Crystal & Symmetry & Case & Theory & Remark & Result \\
\hline
m-hafnium dioxide & - & Ta-N pair (Ta_Hf–N_O), charge +1, spin 1/2, on the O site with 3 Hf at a mean 2.08 Å, about C1 symmetry, nucleus: Hf with 6 O at 2.03 to 2.24 Å and 1 N at 2.22 Å, 2.22 Å from the atom with the most spin & DFT-HSE06 & hardly checked against measurements for such a metal; this charge is never the stable one; the isotropic part lacks core polarization & smallest-magnitude principal value of the ¹⁷⁷Hf hyperfine tensor -15.1 MHz; intermediate-magnitude principal value of the ¹⁷⁷Hf hyperfine tensor -15.5 MHz; largest-magnitude principal value of the ¹⁷⁷Hf hyperfine tensor -17.1 MHz \\
CH3CH2C adsorbed on Al-terminated D023-ZrAl3(110) & - & - & RPBE//rev-vdW-DF2 & the same calculation in rev-vdW-DF2 missed its lab check & formation energy relative to CH4(g) and H2(g) 3.35 eV \\
IrCl(CO)3 adsorbed on CO-precovered Ir(111) with 5.8 CO per nm² & - & cell cross-section 1.03 nm^2 & rev-vdW-DF2 & this method missed its lab check on clean surfaces; the layer rearranges into a higher form than its reference, and a lower one may exist & adsorption energy E_ads (negative = bound) -2.47 eV \\
(0001) surface of β-Si3N4 bearing 6.0 NH2 and 6.0 NH per square nanometer & - & band of the rock of NH2 bonded to Hf (one mode per cell) at the reacting site after the step N-Hf(NH2)(NEtMe)2* + NH3 → N-Hf(NH2)2(NEtMe)* + HNEtMe (earlier: Hf(NEtMe)4 binds at N-H and loses NEtMe as HNEtMe, then NH3 replaces the grafted group's NEtMe with NH2, releasing HNEtMe), supercell cross-section 1.5 nm² & rev-vdW-DF2 & not checked against measurements; the product may have lower forms; less sure, as it couples to atoms that were held & integrated IR absorption intensity per cell, polarised along the surface normal 1.3 km/mol \\
CuAu-type InGaAs2 & - & interstitial S (S_i) diffusion, an ordered alloy, path: the lowest for long-range travel within one plane, charge 0 & DFT-PBEsol & a rival form or path lies close; not checked against measurements & migration volume ΔVm = ∂Em/∂P 1.1 Å^3; rate of change of the diffusion barrier with equibiaxial tensile strain in the (001) plane -58 meV/%; min. dE_m/dε over orientations (uniaxial stress ∥ [100], tetragonal cell, tensile ε > 0) -83 meV/%; highest slope of migration energy versus tensile strain among orientations, uniaxial stress along [100] (tetragonal axes) 30 meV/% \\
hafnium zirconate & Pc & La-Ga pair (La_Zr–Ga_Hf), polar orthorhombic phase, Hf and Zr in alternate (001) planes, charge -1, spin 1/2, about C1 symmetry, nucleus: O with 1 Ga at 1.93 Å, 1 Zr at 2.10 Å, 1 O at 2.13 Å and 1 La at 2.43 Å, 2.13 Å from the atom with the most spin & r2SCAN on HSE06 geometries & this charge is never the stable one & atomic spin population (Voronoi partitioning) 0.425 electrons \\
pristine copper (111) substrate & - & surface Cu atom (bonded to 9 Cu, and to C and Co of the adsorbate; 0.1 Å above the adsorbate-free surface's top heavy atom; one of 5 alike) beside intact adsorbed dicobalt hexacarbonyl tert-butylacetylene, coverage = 0.67/nm2 & r2SCAN on r2SCAN+rVV10 geometries & partly dissociated, with a bond stretched by over 18% & ground-state Bader charge of Cu 0.07 e; final-state Bader charge of Cu, including the core-hole charge 0.57 e; range of initial-state Cu 2p3/2 core-level shifts among like atoms (max − min) 0.52 eV \\
aqueous cleavage of the P-O bond of PO(OH)2-OPO(OH)2 (a cluster model of phosphosilicate glass) by HF together with H3O⁺ & - & microsolvated by 3 additional H2O, c(preassociated etchant) = 1 mol/L, associative path & PBE0-D3(BJ)/SMD//B3LYP-D4 & this method missed its lab check & Gibbs energy change from the separated reactants to the first intermediate (adduct) at 25 °C 34.3 kJ mol⁻¹ \\
Ga+La co-substituted AlN in the zinc blende structure (cation site fractions: Ga 4.17%, La 4.17%) & - & fully relaxed, single Al44Ga2La2N48 SQS & DFT-PBEsol & not checked against measurements & unit-cell dimension a 4.429 Å \\
Ga-Zn-O in the amorphous phase (Ga:Zn at. ratio 2:1) & - & O atom (neighbours Ga at 1.84 Å (which has 4 O), Ga at 1.89 Å (3 O), Zn at 2.05 Å (4 O); 2.44 Å from the defect) at an O vacancy (charge 0; the missing O was bonded to 2 Ga and 1 Zn; nearest metals Ga at 1.4 Å, Ga at 1.7 Å, Zn at 2.1 Å, Ga at 3.5 Å and Ga at 3.8 Å), broadened by 1 eV, energy scale aligned to the experimental peak of ZnO & LAK with a full core hole on r2SCAN geometries & such values missed their lab check; a learned potential made the glass & X-ray absorption onset E_onset at the O K edge (0.25 Mb criterion) 531.96 eV; O K-edge XAS centroid (528–548 eV) 538.61 eV; E_peak (O K-edge XAS, peak 1 of 3) 533.1 eV; O K-edge NEXAFS peak energy (2nd peak out of 3) 537.1 eV; O K-edge absorption peak energy (3rd of 3 peaks) 543.3 eV \\
Ge4Se3S & P-1 & Zn dopant on a Ge site, ordered alloy, Wyckoff position 2i with 1 S and 2 Se neighbors at an average distance of 2.53 Å & DD-RSH-CAM & a charge may not be stable & maximum stable charge state 0.00 e; minimum stable charge state -2 e \\
ZrSSe (S/Zr/Se, bottom to top) atop monolayer HfSe2, AbC BaC stacking & - & stacking listed bottom to top, anions in uppercase, layers strained to a common in-plane lattice constant & HSE06 on r2SCAN+rVV10 geometries & not checked against measurements & absolute Γ-point VBM position (referenced to the vacuum above) -6.167 eV; VBM weight on layer 1 from the bottom 99 %; VBM weight on layer 2 from the bottom 1 %; CB edge position (M point) vs. top vacuum level -5.016 eV; projected weight of the lowest-energy conduction band state on layer 1 from the bottom 0.00 %; projected weight of the lowest-energy conduction band state on layer 2 from the bottom 100 % \\
bare Ge(100), with buckled dimers (p(2×2)) & - & intact adsorbed ZrCp(NMe2)3, coverage 0.78 per nm² & r2SCAN on r2SCAN+rVV10 geometries & - & adsorbate-induced vacuum level shift relative to the adsorbate-free surface -1.95 eV \\
V_Si near the interface of HfO2/SiO2 on Si(110) & - & SiO2 on the upper Si(110) face, interface 1, 6.5 Å into the Si, site with 4 Si bonds, EF = E_VBM(Si), μ from Si & DFT-r2SCAN & one site in one model; not checked against measurements & formation energy (q = -2) 4.74 eV \\
α-cristobalite SiO2(101) surface with 4.9 single silanol groups per nm² & - & O atom (in C9H17N2O3Ti; bonded to O and C; accepting an H bond from O) of the adsorbed product of the step O-Ti(C5H5)(NMe2)2* + O3 → O-Ti(NMe2)2(C5H5O3)* (earlier: TiCp(NMe2)3 binds at O-H and loses NMe2 as HNMe2), coverage = 0.61/nm2 & r2SCAN+rVV10 & the product may have lower forms & O–O bond length 1.44 Å; internuclear distance of the oxygen-carbon bond 1.45 Å; r(H···A) as hydrogen-bond acceptor from O–H 1.82 Å; vertical offset Δz from the highest non-H atom of the pre-adsorption surface 2.0 Å \\
hexagonal gallium(III) nitride & - & F-Fe pair (F_i–Fe_Ga), charge -1, spin 5/2, about Cs symmetry, nucleus: F with 1 Fe at 1.95 Å and 2 Ga at 1.99 Å, part of the defect, 1.95 Å from the atom with the most spin & DFT-HSE06 & in a test radical the isotropic part was over 25% off the all-electron value & smallest-magnitude principal value of the ¹⁹F hyperfine tensor 43.7 MHz; intermediate-magnitude principal value of the ¹⁹F hyperfine tensor 44.1 MHz; largest-magnitude principal value of the ¹⁹F hyperfine tensor 128 MHz; core-polarisation correction to a_iso(¹⁹F) -17.1 MHz \\
grain boundary diffusion of Mg along the Σ7 (321)[-111] symmetric tilt boundary in fcc Al & - & - & DFT-PBEsol & the same calculation in r2SCAN missed its lab check; may depend on the cell's width & activation energy difference relative to bulk diffusion, along the easiest direction -0.16 eV; effective boundary activation energy with segregation, Qgb + E_seg, minus the bulk activation energy (lowest-Q direction) -0.48 eV \\
4H-carborundum & P63mc & Ge-F pair (Ge_Si–F_C), 4H polytype, Si(h) and C(k) sites, q = 0, S = 1/2, ~C1 & PBEsol on HSE06 geometries & - & net spin magnetization summed over all C sites 0.30 electrons; net spin magnetization summed over all F sites 0.02 electrons; net spin magnetization summed over all Ge sites 0.01 electrons; net spin magnetization summed over all Si sites 0.68 electrons \\
P occupying a lattice site of Si with additional H near the interface between a film of Si4O5N2 and its Si(001) substrate & - & distance from interface 1 into the Si: 3.5 Å & DFT-r2SCAN & one site in one model; its depth differs with its charge; not checked against measurements & energy of passivation with H2 molecules as the source or sink of atoms (EF midway between the Si VBM and CBM, negative if exothermic) 0.57 eV \\
SiHCl3(ads) on TiSi2(111) (C54 phase, Si-terminated, precovered with CH3CH(CH3)O at 4.4 × 10¹⁴ cm⁻²) & - & cell cross-section 1.36 nm^2 & optB88-vdW//rev-vdW-DF2 & the same calculation in rev-vdW-DF2 missed its lab check on clean surfaces; the surface itself rearranges; the layer rearranges into a lower form than its reference; the search may have missed a lower arrangement of the layer & adsorption energy E_ads (negative = bound) -0.42 eV \\
InP (F-43m) at 6.25% Tl occupancy of the In site (1.2×10²¹ Tl atoms per cm³) & - & without spin-orbit coupling, r2SCAN+rVV10 cell size and shape kept as before doping, periodically spaced neutral dopants & LAK on r2SCAN geometries & not checked against measurements & computed Eg (undoped host) 1.598 eV; computed Eg between filled and empty bands (doped supercell, sampled k-points) 1.453 eV \\
amorphous In-Ga-Zn oxide (In:Ga:Zn = 5:1:3) & - & In atom (bonded to 5 O and 1 H; to 6 O without the defect; 2.03 Å from the defect) at an O vacancy holding one H (charge +1; as H on metal; the missing O was bonded to 2 In and 2 Zn; nearest metals Zn at 1.8 Å, In at 2.2 Å, In at 2.2 Å, Zn at 2.9 Å and Zn at 3.5 Å) & HSE06 on r2SCAN geometries & such values missed their lab check, which had only other elements; a learned potential made the glass & ¹¹⁵In NMR quadrupolar coupling parameter C_Q 112 MHz \\
titania & P42/mnm & (001) face, rutile-type, 17.7 Å slab, stepped cut in a 4.60 × 9.19 Å cell, O atom 1.47 Å below the outermost atom & DFT-r2SCAN & may depend on the slab's thickness & Bader effective charge Q -1.07 e; shortest O-Ti interatomic distance 1.815 Å \\
gas-phase reaction Ru(C2H5)Cp(CO)2 + SiH3OH → Ru(OSiH3)Cp(CO)2 + C2H6 & - & second reactant: a molecular model of a lone silanol, in its smallest model; surface modeled: silica & ωB97M-V//ωB97X-D3(BJ) & not checked against measurements & H(TS) − ΣH(isolated starting reactants) at 298 K for step 2 of 2 on the singlet path 73.8 kJ mol⁻¹ \\